First-principles data

RPBE on r²SCAN+rVV10 geometries predicts that GaSe monolayer, free-standing, with one top-side Se point vacancy and one Sn atom (remark: not checked against measurements; may not be converged; assumes that the spin changes freely) has an Eb for penetration through the sheet, from the most stable site of 2.11 eV.
HSE06+rVV10 on r²SCAN+rVV10 geometries predicts that a single In adatom on freestanding graphene with a trivacancy (V3) (remark: not checked against measurements; leaving the opening costs more) has an Eb for penetration through the sheet, from the most stable site of 1.11 eV.
HSE06+rVV10 on r²SCAN+rVV10 geometries predicts that one Ni atom on free-standing pristine monolayer InSe (remark: not checked against measurements) has an Eb for penetration through the sheet, from the most stable site of 1.37 eV.
r²SCAN+rVV10 gives GaSe monolayer, free-standing, with one top-side Se point vacancy and one Cu atom (remark: not checked against measurements; leaving the opening costs more) an Eb for penetration through the sheet, from the most stable site of 1.60 eV.
r²SCAN+rVV10 predicts that lone aluminum adatom on suspended monolayer 1H-WSe2 with one W and three of its coordinating Se atoms missing, cut from the upper surface (remark: not checked against measurements; leaving the opening costs more) has an Eb for penetration through the sheet, from the most stable site of 1.73 eV.
r²SCAN+rVV10 predicts that Rh single atom + V_Te(top) + V_Te(bottom), same column, in free-standing 1H-MoTe2 monolayer (remark: not checked against measurements; leaving the opening costs more) has an Eb for penetration through the sheet, from the most stable site of 0.50 eV.
RPBE on r²SCAN+rVV10 geometries predicts that a single Ga adatom on freestanding graphene with a trivacancy (V3) (remark: not checked against measurements; the path didn't fully converge; leaving the opening costs more) has an Eb for penetration through the sheet, from the most stable site of 1.40 eV.
rev-vdW-DF2 on r²SCAN+rVV10 geometries gives lone Sc atom on a substrate-free pristine GaS single layer (remark: not checked against measurements; the highest hop lies on one face, not in the crossing; a lower state that displaces an atom of the sheet isn't counted) an Eb for penetration through the sheet, from the most stable site of 1.64 eV.
rev-vdW-DF2 gives single Ir atom on unsupported 1H-phase TaS2 monolayer with one substitutional O at an upper-face S site (remark: not checked against measurements) an Eb for penetration through the sheet, from the most stable site of 3.25 eV.
RPBE on r²SCAN+rVV10 geometries predicts that lone Au atom on a substrate-free pristine GaSe single layer (remark: not checked against measurements; may not be converged) has an Eb for penetration through the sheet, from the most stable site of 1.67 eV.
rev-vdW-DF2 on r²SCAN+rVV10 geometries gives Mg adatom on porous free-standing graphene lacking one six-atom ring, the 6 dangling-bond edge atoms each capped by one F (remark: not checked against measurements; a lower state that displaces an atom of the sheet isn't counted) an Eb for penetration through the sheet, from the most stable site of 1.13 eV.
r²SCAN+rVV10 gives one W atom on free-standing pristine monolayer 1H-WSe2 (remark: not checked against measurements; assumes that the spin changes freely; a lower state that displaces an atom of the sheet isn't counted) an Eb for penetration through the sheet, from the most stable site of 1.99 eV.
RPBE on r²SCAN+rVV10 geometries gives one Y atom on free-standing monolayer 1H-MoTe2 with two Te vacancies, one in each face and as close as they can be (remark: not checked against measurements; leaving the opening costs more) an Eb for penetration through the sheet, from the most stable site of 0.81 eV.
RPBE on r²SCAN+rVV10 geometries gives single Hf atom on freestanding pristine hexagonal bilayer SiO2 (remark: not checked against measurements; assumes that the spin changes freely; a lower state that displaces an atom of the sheet isn't counted) an Eb for penetration through the sheet, from the most stable site of 1.99 eV.
RPBE on rev-vdW-DF2 geometries predicts that Zn single atom on defective free-standing 1H-TaS2 monolayer with one missing Ta atom (remark: not checked against measurements; leaving the opening costs more) has an Eb for penetration through the sheet, from the most stable site of 1.02 eV.
rev-vdW-DF2 gives one Ru atom on a free-standing trigonal-prismatic (1H) TaS2 monolayer missing one S atom from its upper face (remark: not checked against measurements) an Eb for penetration through the sheet, from the most stable site of 2.16 eV.